GaInAs2 in P3m1, trigonal, SL with (m, n) = (3, 3) by DFT (r2SCAN) -> bulk modulus 63 GPa
Ti3Zr3CN2 in P31m, trigonal, SL with (m, n) = (1, 1) by DFT (PBEsol) (remark: doubtful) -> magnetic moment 0.1 μB per atom
TaNbPd2 in Pmma, 1 + 1 superlattice by revTPSS (remark: doubtful: it includes the strain energy of another functional's geometry) -> formation energy -0.3 eV per atom
AuAgC2O6 in R-3, rhombohedral, SL with (m, n) = (1, 1) by DFT (r2SCAN) -> volume 12 Å³ per atom
LiPd4In in F-43m by PET-MAD-S 1.6 (machine-learned potential) -> formation energy -0.3 eV per atom
ZrSe2 in R3m by rVV10 -> bulk modulus 38 GPa
B2 HgNd by hybrid DFT (HSE06) -> calculated band gap 0.0 eV
GaHf2C in R3m, rhombohedral by DFT (LDA) (remark: doubtful: it includes the strain energy of another functional's geometry) -> formation energy -0.8 eV per atom
Zr3Hf3Ge2N in P-31m, trigonal, SL with (m, n) = (2, 2) by DFT (PBEsol) -> volume 19 Å³ per atom
Y2InGaC2O2 in P3m1, 1 + 1 superlattice by SCAN (remark: doubtful: it includes the strain energy of another functional's geometry) -> formation energy -1.4 eV per atom
AlTiB4 in P6/mmm, hexagonal, SL with (m, n) = (2, 2) by RPA@r2SCAN -> formation energy -0.5 eV per atom
Ti4CO2N in P4/mmm, tetragonal, SL with (m, n) = (1, 1) by SevenNet-0 (machine-learned potential) -> formation energy -1.9 eV per atom
NbTa in R-3m, rhombohedral by vdW-DF-cx -> calculated band gap 0.0 eV
RuCoFeGe in F-43m, cubic, SL with (m, n) = (1, 1) by RPA@PBEsol (remark: doubtful: it includes the strain energy of another functional's geometry) -> formation energy -0.2 eV per atom
NiCoV2Si2 in P-6m2, hexagonal, SL with (m, n) = (1, 1) by DFT (PBEsol) -> formation energy -0.6 eV per atom
Zn4Ba2Si3Ge in Amm2, orthorhombic by MACE-MPA-0 (machine-learned potential) -> elastic Debye temperature 299.8 K
VHfSe4 in P-3m1, trigonal by PBEsol+DMFT -> largest lasting moment of a d shell in the paramagnet 1.098 μB, largest instantaneous moment of a d shell 2.039 μB, mass enhancement of the quasiparticles 2.017
Pb2SeS in R-3m, rhombohedral, SL with (m, n) = (1, 1) by WC -> shear modulus (Hill average) 32.47 GPa, Young's modulus (Hill average) 82.67 GPa, Poisson's ratio (Hill average) 0.273, longitudinal speed of sound in a polycrystal 3.619 km/s, transverse speed of sound in a polycrystal 2.022 km/s, elastic Debye temperature 222.1 K
GaFe2Ge in Fm-3m, cubic by WC -> density of states within about 0.4 eV of the Fermi level 1.006 states/eV per atom, largest spin moment on one atom 0.000 μB
SrAt2 in P-3m1, trigonal by PET-MAD-S 1.6+D3(BJ) (machine-learned potential) -> formation energy -1.8 eV per atom
CuAu2 in Cmcm, orthorhombic by SevenNet-l3i5 (machine-learned potential) -> formation energy 0.0 eV per atom
TiZrGe4 in F222, orthorhombic, SL with (m, n) = (1, 1) by SCAN -> density of states within about 0.4 eV of the Fermi level 0.354 states/eV per atom
Cd2MgCaSr2Sb2As2 in Cm, monoclinic by DFT (r2SCAN) -> formation energy -0.9 eV per atom
Ge2SeTe in Pm, monoclinic by rev-vdW-DF2 -> formation energy -0.1 eV per atom